Computed values

C12H26N8O10Pt (space group P-1) by r2SCAN+rVV10 shifted to the HSE06 gap → refractive index for 589 nm light polarised at an angle of 41° to the b-axis 1.61, refractive index at 589 nm at 26° to the c axis 1.77, refractive index n at 25° from [100] (λ = 589 nm) 1.84
Sc3SbO7 (space group Cmcm) by r2SCAN shifted to the HSE06 gap → RI at 589 nm (along a) 2.04, index of refraction along b at a wavelength of 589 nm 2.05, c-axis refractive index at 589 nm 2.03
SrEuI<sub>2</sub>F<sub>2</sub> (space group P4mm, no. 99) by r2SCAN+rVV10 shifted to the HSE06 gap → real part of the refractive index at 589 nm with the electric field perpendicular to c 1.90, c-axis refractive index at 589 nm 1.84
CrPS<sub>4</sub> (space group C2/m, no. 12) by r2SCAN+rVV10 shifted to the HSE06 gap → RI at 589 nm (almost normal to the bc plane) 2.91, refractive index for 589 nm light polarised at an angle of 5° to the b-axis 3.91, refractive index at 589 nm at 6° to the c axis 4.28
Ba<sub>3</sub>Ir<sub>2</sub>H<sub>12</sub> (space group P-3m1, no. 164) by r2SCAN shifted to the HSE06 gap → real part of the refractive index at 589 nm with the electric field perpendicular to c 2.05, c-axis refractive index at 589 nm 2.04
SbBrO<sub>2</sub>F<sub>6</sub> (space group P2/c, no. 13) by r2SCAN+rVV10 shifted to the HSE06 gap → index of refraction along b at a wavelength of 589 nm 1.59, refractive index n at 10° from [100] (λ = 589 nm) 1.62, 589 nm index of refraction with vibration direction nearly normal to (001) 1.89
NdOsO<sub>4</sub> (space group Pna2<sub>1</sub>, no. 33) by r2SCAN shifted to the HSE06 gap → RI at 589 nm (along a) 3.04, index of refraction along b at a wavelength of 589 nm 3.68, c-axis refractive index at 589 nm 3.30
C30H36B2O4 (space group P-1) by r2SCAN+rVV10 shifted to the HSE06 gap → refractive index n at 47° from [100] (λ = 589 nm) 1.57, refractive index at 589 nm at 39° to the c axis 1.83, refractive index n at 45° from [100] (λ = 589 nm) 1.99
C<sub>18</sub>H<sub>16</sub>N<sub>6</sub> (space group P2<sub>1</sub>/c, no. 14) by r2SCAN+rVV10 shifted to the HSE06 gap → index of refraction along b at a wavelength of 589 nm 1.81, RI at 589 nm (along a) 1.81, refractive index along c* at a wavelength of 589 nm 1.92
Ag<sub>2</sub>ScInSe<sub>4</sub> (space group I-4, no. 82) by r2SCAN+rVV10 shifted to the HSE06 gap → real part of the refractive index at 589 nm with the electric field perpendicular to c 2.86, c-axis refractive index at 589 nm 2.92
Sn(HF<sub>2</sub>)F<sub>3</sub> (space group C2/c, no. 15) by r2SCAN+rVV10 shifted to the HSE06 gap → index of refraction along b at a wavelength of 589 nm 1.44, refractive index n at 19° from [100] (λ = 589 nm) 1.47, refractive index at 589 nm at 51° to the c axis 1.50
LiSO<sub>3</sub>Cl (space group C2/m, no. 12) by r2SCAN+rVV10 shifted to the HSE06 gap → RI at 589 nm (almost normal to the bc plane) 1.55, index of refraction along b at a wavelength of 589 nm 1.56, refractive index at 589 nm at 3° to the c axis 1.68
FrK<sub>2</sub>Ga<sub>9</sub> (space group I-4m2, no. 119) by r2SCAN shifted to the HSE06 gap → real part of the refractive index at 589 nm with the electric field perpendicular to c 4.11, c-axis refractive index at 589 nm 6.00
NaMnPO<sub>4</sub> (space group Cmcm, no. 63) by r2SCAN+U shifted to the HSE06 gap → RI at 589 nm (along a) 1.66, index of refraction along b at a wavelength of 589 nm 1.69, c-axis refractive index at 589 nm 1.68 [experimental value: NaMnPO4 (natrophilite, Pnma): refractive index = 1.684 (single crystal, at 589 nm, greatest principal value, natural mineral, minor Fe for Mn); NaMnPO4 (natrophilite, olivine type, Pnma): refractive index = 1.674 (at 589 nm, middle principal value, natural mineral)]
KNiPS<sub>4</sub> (space group P4<sub>2</sub>/mnm, no. 136) by r2SCAN+rVV10 shifted to the HSE06 gap → real part of the refractive index at 589 nm with the electric field perpendicular to c 2.15, c-axis refractive index at 589 nm 1.95
C<sub>28</sub>H<sub>32</sub>Br<sub>2</sub>CuN<sub>8</sub>O<sub>2</sub> (space group P-1, no. 2) by r2SCAN+rVV10 shifted to the HSE06 gap → refractive index n at 19° from [100] (λ = 589 nm) 1.68, refractive index for 589 nm light polarised at an angle of 37° to the b-axis 1.71, refractive index at 589 nm at 21° to the c axis 1.76